- Ru3As2 (space group #164): DFT (LDA) formation energy from the elements -0.1 eV per atom
- ordered Cs0.5Rb0.5MgSb (space group #99): DFT-HSE06 harmonic mean of the directional hole effective masses 0.490 m0, Hill shear modulus 12.51 GPa, VRH Young's modulus 30.70 GPa, elastic tensor component C11 49.43 GPa, elastic tensor component C12 6.90 GPa, elastic tensor component C13 10.68 GPa
- ordered Mg0.25Cd0.25Zn0.5Se (space group #25): DFT-PBEsol harmonic mean of the directional hole effective masses 0.287 m0
- ZrTiMn4 (space group F-43m): DFT-r2SCAN (remark: doubtful) net magnetic moment μ 0.8 μ_B/atom
- ordered ZnS0.5Se0.5 (space group #122): PET-OMat-S (machine-learned potential) average volume per atom 22 Å³ per atom
- NbZrC (space group #164), superlattice with 4/4 periodicity: DFT-HSE06 computed E_g 0.0 eV
- ordered ReAl0.5Ga0.5Si (space group #11), superlattice with 2/2 periodicity: BLYP average volume per atom 15 Å³ per atom
- SrCuO2 (space group Cmcm): DFT-HSE06 N(E) within ~0.4 eV of E_F 0.130 states/eV per atom